PBEsol+DMFT gives a Nb(Bi) center in tetragonal Bi2O2Se in I4/mmm (1 out of 10) a largest lasting moment of a d shell in the paramagnet of 1.653 μB and a largest instantaneous moment of a d shell of 2.027 μB.

OFR2 predicts that a Pt(Au) center (3-fold site) in monoclinic Al2Au4Sr3 in C2/m (1 out of 12) has a density of states within about 0.4 eV of the Fermi level of 0.543 states/eV per atom.

r²SCAN predicts that the (001) surface of BiTeS in C2/m (5.6 Å film) has an electron affinity of 3.41 eV.

SCAN gives the (001) face of tetragonal Li2O in P42/mnm (film 18.4 angstroms in thickness) (remark: doubtful: it includes the strain energy of another functional's geometry) a surface energy of 1.35 J/m².